Crystal, Symmetry, System, Method, Remark, Result
an extra Ir atom in amorphous La2Hf2O7, -, "charge -1, Fermi level at mid-gap, mean over cells' lowest sites", DD-PBE0 on r²SCAN geometries, not checked against measurements; a learned potential made the glass, solution energy relative to a free iridium atom -3.01 eV
ZrB2 (zirconium diboride), P6/mmm, "one Cl atom captured by the B monovacancy, Cl with 3 B and 6 Zr neighbors, including B vacancy formation, chemical potentials from gaseous Cl2 for Cl and the pure element for B", DFT-r2SCAN, not checked against measurements, solution energy without ZPE correction 7.86 eV; solution energy E_sol including zero-point energy 7.88 eV
TaSi2 (tantalum disilicide), P6222, antimony interstitial, PBEsol on r²SCAN geometries, not checked against measurements; it pushes an atom of Si off its site, heat of solution of Sb from bulk antimony 5.69 eV
MoP (molybdenum phosphide), P-6m2, "one B atom captured by the P monovacancy, B coordinated by 6 Mo, vacancy formation energy included, referenced to α-rhombohedral B and elemental P", PBEsol on rescaled r²SCAN geometries, not checked against measurements, solution energy without ZPE correction 1.21 eV
Ta2C (tantalum hemicarbide), P-3m1, germanium substituting for carbon, DFT-r2SCAN, not checked against measurements, solution energy of Ge relative to bulk Ge and diamond 5.13 eV
W (tungsten), Pm-3n, "iron on a lattice site, most favorable crystallographically distinct site", PBEsol on r²SCAN geometries, not checked against measurements, heat of solution of Fe from bulk iron 0.34 eV
NbC (niobium monocarbide), Fm-3m, indium substituting for carbon, DFT-r2SCAN, not checked against measurements, solution energy of In relative to bulk In and diamond 7.06 eV
Mo-Al compound Mo3Al, Pm-3n, "beryllium substituting for aluminum, rich limits from the elemental reference phases or the onset of spontaneous vacancy formation, neglecting secondary compound phases", PBEsol on r²SCAN geometries, not checked against measurements, "Be impurity formation energy in the Mo-rich limit, referenced to bulk Be -0.12 eV; Be impurity formation energy in the Al-rich limit, referenced to bulk Be 0.84 eV"
an extra Sn atom in amorphous Ru72B28, -, "relaxed from the largest voids, mean over sites", PBEsol on r²SCAN geometries, not checked against measurements; a learned potential made the glass, insertion energy relative to bulk Sn 0.79 eV
normal-density amorphous SiO2 generated by bond switching, -, "one Cl2 molecule, lowest-energy solute site in one amorphous cell, centred 3.1 Å from the nearest atom of the solute-free host, minimum solute–host separation r(Cl–O) = 3.15 Å", rev-vdW-DF2 on r²SCAN+rVV10 geometries, not checked against measurements; the glass is a bond-switching model, "solution energy E_sol (gas-phase reference, negative = bound) -0.43 eV"
TiSi2, Cmcm, "Zn on Ti's site, rich limits set by the pure elements or spontaneous vacancies, ignoring other compounds", PBEsol on r²SCAN geometries, not checked against measurements, "Zn impurity formation energy in the Ti-rich limit, referenced to bulk Zn 4.16 eV; Zn impurity formation energy in the Si-rich limit, referenced to bulk Zn 2.14 eV"
RhSi (rhodium silicide), Pnma, vanadium interstitial, DFT-r2SCAN, not checked against measurements, heat of solution of V from bulk vanadium 2.98 eV
extra Ni atom in amorphous SiOₓ with x = 1.75, -, "q = +2, midgap Fermi level, mean over the most stable site in each supercell", HSE06 on r²SCAN geometries, not checked against measurements; the glass is a bond-switching model, solution energy relative to a free nickel atom 1.04 eV
Ti2AlN, P63/mmc, Ga on Ti's site, DFT-r2SCAN, not checked against measurements, "Ga impurity formation energy, referenced to bulk Ga and bulk Ti 3.24 eV"
TiSi (titanium monosilicide), Pnma, "scandium substituting for titanium, rich limits from the elemental reference phases or the onset of spontaneous vacancy formation, neglecting secondary compound phases", RPBE on r²SCAN geometries, not checked against measurements, "Sc impurity formation energy in the Ti-rich limit, referenced to bulk Sc 0.19 eV; Sc impurity formation energy in the Si-rich limit, referenced to bulk Sc -1.29 eV"
Ni2Si (dinickel silicide), Pnma, titanium interstitial, optB86b-vdW on r²SCAN geometries, not checked against measurements; it pushes an atom of Ni off its site, heat of solution of Ti from bulk titanium 2.67 eV